First-principles data

OH-terminated a-MoO3 (4.1 OH/nm²) as a model for molybdenum native oxide, reaction [C2H5O]* + MoCl5 → Cl* + [C2H5O]MoCl4 at a full inhibitor layer of ethanol (bound by EtOH + OH* → C2H5O* + H2O; 3.4 per nm²), less one molecule per cell,, supercell area of 1.46 nm² | HSE06-D3(BJ)//r2SCAN+rVV10 (remark: not checked against measurements; in the adsorbed product the ligand only bridges to the surface; one patch of a glass that a learned potential made) | reaction energy to the adsorbed products, relative to the separated reactants: -1.23 eV
reaction Ni(tmeda)Cl* → NiCl* + tmeda* on Al/Ni-terminated NiAl(110), tmeda: tetramethylethylenediamine | RPBE//rev-vdW-DF2 (remark: this method puts whole depositions too far uphill) | ΔE of reaction with adsorbates at infinite separation: 0.32 eV
amorphous HfO2 with 6.7 OH per nm², reaction [C4H9O3P]H* + HfCp(NMe2)3 → [C4H9O3P]Hf(C5H5)(NMe2)2* + HNMe2 (HfCp(NMe2)3 = (cyclopentadienyl)tris(dimethylamido)hafnium) at a full inhibitor layer of butylphosphonic acid (bound by BuPO3H2 + OH* → PC4H10O3* + H2O; 3.3 per nm²), less one molecule per cell,, 1.19 nm² cell | HSE06-D3(BJ)//r2SCAN+rVV10 (remark: not checked against measurements; one patch of a glass that a learned potential made) | reaction energy to the adsorbed products, relative to the separated reactants: -1.22 eV | reaction energy from the separated reactants to the separated products: -1.23 eV
otherwise H-saturated Si(111), reaction GaCl3(g) → GaCl2* + Cl* (dissociative adsorption) at two neighbouring top atoms (bare Si and bare Si), surface supercell of 1.15 nm² | rev-vdW-DF2//r2SCAN+rVV10 (remark: not checked against measurements) | energy change on going from the separated reactants to the product: -3.09 eV
the reaction BH3* + Br* → BH2* + HBr* on Mo(321) | RPBE//rev-vdW-DF2 (remark: not checked against measurements) | ΔE of reaction with adsorbates at infinite separation: 2.07 eV
amorphous InGaZnO4 with an areal OH density of 6.9 groups/nm², reaction O-H* + O-ZnEt* → (O)2Zn* + C2H6 (later ligand exchange; following O-H* + ZnEt2 → O-ZnEt* + C2H6; the grafted Zn is bonded to two O of the surface), surface supercell of 1.16 nm² | RPBE//r2SCAN+rVV10 (remark: not checked against measurements; one patch of a glass that a learned potential made) | energy of reaction to the separated products, best of the sites examined: 0.59 eV
reaction Rh(EtCp)(cod)* + O* → Rh(EtCp)* + cyclo[CH(O)CH2CH2CHCHCH2CH2CH]* on Rh(111), cod: 1,5-cyclooctadiene | rev-vdW-DF2 (remark: this method puts whole depositions too far uphill) | ΔE of reaction with adsorbates at infinite separation: -0.77 eV
step in which adsorbed CH2CHCHC and adsorbed O react to give adsorbed CHCHCHC and adsorbed OH on Ru(10-11) | optB88-vdW//rev-vdW-DF2 (remark: not checked against measurements) | ΔE of reaction with adsorbates at infinite separation: 0.21 eV
(100) surface of Si0.5Ge0.5 in the 2×1 reconstruction with one Cl at each end of every dimer, etch step (*Ge)SiCl3 + *Ge-Cl → *Ge-*Ge + SiCl4(g), where the two that stay were already bonded before the step (SiCl4 leaving, with a neighbour's Cl; once the site has reacted with 2 HCl), reaction site: Si, initial bonds to Cl: 2.03, 2.03 and 2.04 Å, to Ge: 2.43 Å, bond broken: 2.43 Å, cell area: 1.22 nm² | HSE06-D3(BJ)//r2SCAN+rVV10 (remark: not checked against measurements; includes the strain of a crowded layer; one random arrangement of the alloy) | reaction energy (to the separated products, at the best site found): 0.79 eV
the reaction WO2F* → WO2* + F* on Si-terminated tetragonal WSi2(112) | r2SCAN+rVV10//rev-vdW-DF2 (remark: this method puts whole depositions too far uphill; the surface itself rearranges) | ΔE of reaction with adsorbates at infinite separation: -0.55 eV
the reaction SiH3OC(CH3)(CHC(CH3)(O))* → SiH2OC(CH3)(CHC(CH3)(O))* + H* on Cu(111) | RPBE//rev-vdW-DF2 (remark: not checked against measurements; a lower, chelated state may have been missed) | ΔE of reaction with adsorbates at infinite separation: -0.49 eV
dissociation step *CH3C(C)O → *CH3CO + *C on the (111) facet of Ir | optB88-vdW//rev-vdW-DF2 (remark: not checked against measurements) | ΔE of reaction with adsorbates at infinite separation: -0.11 eV
the reaction O2* → 2 O* on Si-terminated tetragonal MoSi2(112) precovered with 12.1 O per nm², 1.24 nm² cell | RPBE//rev-vdW-DF2 (remark: not checked against measurements; the surface itself rearranges; it may split as it lands; the layer rearranges into a higher form than its reference, and a lower one may exist; the layer has a lower arrangement that the search missed; may include a further rebuilding of the surface) | ΔE of reaction with adsorbates at infinite separation: -3.22 eV
RuCl4(a) + SiCl3(a) → RuCl3(a) + SiCl4(a) step at the ruthenium/silicon-terminated (110) plane of RuSi with the CsCl crystal structure | RPBE//rev-vdW-DF2 (remark: this method puts whole depositions too far uphill) | ΔE of reaction with adsorbates at infinite separation: 0.32 eV
reaction H2* + F* → HF* + H* on Si-terminated C49-TiSi2(021) (axes a < c < b) | rev-vdW-DF2 (remark: not checked against measurements) | ΔE of reaction with adsorbates at infinite separation: 0.72 eV
hydroxylated monoclinic ZrO2 (-111) surface with a bridging OH density of 4.5 nm⁻², reaction O-[C4H12NSi]* + Hf(NMe2)4 → O-Hf(NMe2)3* + [C4H12NSi]NMe2* (Hf(NMe2)4 = tetrakis(dimethylamido)hafnium) at a full inhibitor layer of bis(dimethylamino)dimethylsilane (bound by SiMe2(NMe2)2 + H* → SiC4H12N* + C2H7N; 2.3 per nm²), less one molecule per cell,, supercell area of 1.33 nm² | HSE06-D3(BJ)//r2SCAN+rVV10 (remark: not checked against measurements) | reaction energy to the adsorbed products, relative to the separated reactants: 0.34 eV